Sc14HfTi in Amm2 was studied in BEEF-vdW, where its average DOS within approximately ±0.4 eV of the Fermi level equals 1.646 states/eV per atom.

Within HSE06, a neutral Hf-on-Sc antisite in ScHfMo4 in F-43m (24-atom cell) is found to have an average DOS within approximately ±0.4 eV of the Fermi level of 0.598 states/eV per atom.

Hf incorporated on the Nb sublattice (site 2 of 7) in Ti-Nb compound Ti$_3$Nb$_{13}$ in Amm2 (Hf doping level: 3.85%) was studied in PBEsol, where its average DOS within approximately ±0.4 eV of the Fermi level equals 1.486 states/eV per atom.

Ge substituting for Ga (5-fold site) in Ca2CuGa3Al4 in C222 (1 in 9) was studied in GAM, where its average DOS within approximately ±0.4 eV of the Fermi level equals 0.337 states/eV per atom.

Within PBEsol, the chromium manganese iridium silicide CrMnIrSi in F$\bar{4}$3m (remark: doubtful) is found to have an average DOS within approximately ±0.4 eV of the Fermi level of 0.374 states/eV per atom, a near-E$_F$ spin polarization of 73.48 % and a largest local spin magnetic moment μ$_{spin}$ of 2.810 Bohr magnetons.

A neutral La vacancy (next to 6 Te) in La$_4$PoTe$_3$ in Pm$\bar{3}$m (supercell of 32 atoms) was studied in HSEsol, where its average DOS within approximately ±0.4 eV of the Fermi level equals 0.530 states/eV per atom.

HfIrRhSn in I-4m2 was studied in HSEsol (remark: doubtful), where its average DOS within approximately ±0.4 eV of the Fermi level equals 0.128 states/eV per atom.

Within PBEsol, As incorporated on the Sn sublattice (site 3 of 4) in Ni-Au-Sn compound NiAuSn$_6$ in C2/m (1 out of 24) is found to have an average DOS within approximately ±0.4 eV of the Fermi level of 0.464 states/eV per atom.

the zirconium palladium antimonide Zr$_2$PdSb$_3$ in P$\bar{4}$m2 was studied in N12, where its average DOS within approximately ±0.4 eV of the Fermi level equals 0.564 states/eV per atom.

Pd incorporated on the Mo sublattice in rhombohedral molybdenum diboride (Pd doping level: 12.5%) was studied in r2SCAN, where its average DOS within approximately ±0.4 eV of the Fermi level equals 0.351 states/eV per atom.

Mg substituting for Ti (site 2 of 4) in Ti7CuAl6 in P2/m (1 in 14) was studied in PBEsol, where its average DOS within approximately ±0.4 eV of the Fermi level equals 0.878 states/eV per atom.

Sb substituting for Bi in Ba2In2Bi2P in C2/m (1 in 8) was studied in BEEF-vdW, where its average DOS within approximately ±0.4 eV of the Fermi level equals 0.320 states/eV per atom.

Within r2SCAN+rVV10, neutral Zr on the Ni site (site 4 of 4) in Zr-Fe-Ni compound Zr$_2$FeNi$_9$ in P4/mmm (supercell of 48 atoms) is found to have an average DOS within approximately ±0.4 eV of the Fermi level of 0.420 states/eV per atom, a near-E$_F$ spin polarization of -33.81 %, a total spin moment m$_s$ of the cell of 18.67 Bohr magnetons and a largest local spin magnetic moment μ$_{spin}$ of 3.322 Bohr magnetons.

Within WC, Fe incorporated on the In sublattice in rock-salt indium(III) phosphide (Fe doping level: 25%) is found to have an average DOS within approximately ±0.4 eV of the Fermi level of 0.691 states/eV per atom, a near-E$_F$ spin polarization of -31.66 %, a total spin moment m$_s$ of the cell of 2.706 Bohr magnetons and a largest local spin magnetic moment μ$_{spin}$ of 2.445 Bohr magnetons.

Within AM05, the iron tin carbide Fe$_3$SnC in Pm$\bar{3}$m is found to have an average DOS within approximately ±0.4 eV of the Fermi level of 1.178 states/eV per atom.

Within r2SCAN+D3(BJ)+SOC, CaMgPd2Si2 in P-3m1 is found to have an average DOS within approximately ±0.4 eV of the Fermi level of 0.384 states/eV per atom.

Ag incorporated on the Ta sublattice in tantalum molybdenum nitride TaMoN in P4/nmm (1 out of 8) was studied in r2SCAN+SOC, where its average DOS within approximately ±0.4 eV of the Fermi level equals 0.301 states/eV per atom.

the La-Zn-Sn compound La$_5$Zn$_2$Sn in I4/mcm was studied in HSEsol, where its average DOS within approximately ±0.4 eV of the Fermi level equals 0.904 states/eV per atom.

the Ta-Nb-Ir compound Ta$_3$NbIr$_5$ in Imm2 was studied in LDA (remark: doubtful: the cells may differ in a second way, such as a distortion that only some of them made, so their differences needn't come from the stated change), where its average DOS within approximately ±0.4 eV of the Fermi level equals 0.593 states/eV per atom.

La substituting for Ba in BaSrPt2Ga2 in P-3m1 (1 in 4) was studied in HSE06, where its average DOS within approximately ±0.4 eV of the Fermi level equals 0.549 states/eV per atom.

the Nb-Mo-Al compound Nb$_2$MoAl in Ama2 was studied in PBEsol, where its average DOS within approximately ±0.4 eV of the Fermi level equals 1.087 states/eV per atom.

the manganese cobalt sulfide Mn$_2$CoS$_6$ in C2/m was studied in HSE06, where its average DOS within approximately ±0.4 eV of the Fermi level equals 0.219 states/eV per atom, its near-E$_F$ spin polarization equals 39.24 % and its largest local spin magnetic moment μ$_{spin}$ equals 3.347 Bohr magnetons.

Within HSE06, the Sc-Ru-Zn-Ga compound Sc$_4$RuZnGa$_2$ in R$\bar{3}$m is found to have an average DOS within approximately ±0.4 eV of the Fermi level of 0.359 states/eV per atom.

Ti$_3$Cr$_3$CN$_5$ in P3m1 was studied in PBEsol (remark: not the ground state), where its average DOS within approximately ±0.4 eV of the Fermi level equals 0.632 states/eV per atom, its near-E$_F$ spin polarization equals 31.91 % and its largest local spin magnetic moment μ$_{spin}$ equals 2.003 Bohr magnetons.